Computed values

compound  space group  case  functional  result
Hf2N  P42/mnm  +2.4% (110) biaxial strain, out-of-plane dimension fixed  PET-OMat-S (machine-learned potential)  strain energy Es 23.26 meV/atom; average in-plane stress (σxx + σyy)/2 (tensile > 0) 9.426 GPa
vacancy-ordered double perovskite Cs2TeCl6  Fm-3m  +1% biaxial strain in the (001) plane  DFT-r2SCAN  strain energy Es 0.391 meV/atom; average in-plane stress (σxx + σyy)/2 (tensile > 0) 0.182 GPa
Ag3CuNi2Sn2  Pm  +2% uniaxial strain along [001]  DFT-PBEsol  strain energy Es 1.824 meV/atom; uniaxial tensile stress (negative in compression) 1.894 GPa
Co2PtNi2  R3m  +1.2% biaxial strain in the (11-20) plane  EAM (force field)  strain energy Es 2.994 meV/atom; average in-plane stress (σxx + σyy)/2 (tensile > 0) 3.370 GPa
HfZr4N5  R-3m  (0001) biaxial strain, ε = -2%  PET-OMat-S (machine-learned potential)  strain energy Es 12.23 meV/atom; average in-plane stress (σxx + σyy)/2 (tensile > 0) -8.407 GPa
pyrite-type CdSe2  -  (001) biaxial strain, ε = +1%  PET-OMat-S (machine-learned potential)  strain energy Es 0.901 meV/atom; average in-plane stress (σxx + σyy)/2 (tensile > 0) 0.542 GPa
HfMoN2  P-3m1  +2.25% strain along [1-100], no Poisson relaxation  PET-OMAD-S (machine-learned potential)  strain energy Es 6.841 meV/atom; uniaxial tensile stress (negative in compression) 8.953 GPa
HfWO4  P21  +1.5% shear strain between [100] and [010]  PET-OMat-S (machine-learned potential)  strain energy Es 1.040 meV/atom; shear stress component 1.993 GPa
Cd3Se2Te  P3m1  +3% (0001) biaxial strain, out-of-plane dimension fixed  DFT-PBEsol  strain energy Es 17.12 meV/atom; average in-plane stress (σxx + σyy)/2 (tensile > 0) 2.848 GPa
CsCu2Br3  Cmcm  +0.5% uniaxial strain along [010]  PET-OMAD-S (machine-learned potential)  strain energy Es 0.018 meV/atom; uniaxial tensile stress (negative in compression) 0.041 GPa
InSb-I  -  uniaxially strained by -2% along [001]  optB88-vdW  strain energy Es 1.429 meV/atom; uniaxial tensile stress (negative in compression) -0.627 GPa
Bi2SbTe3  P-3m1  -2.4% biaxial strain in the (0001) plane  DFT-PBEsol  strain energy Es 5.192 meV/atom; average in-plane stress (σxx + σyy)/2 (tensile > 0) -0.486 GPa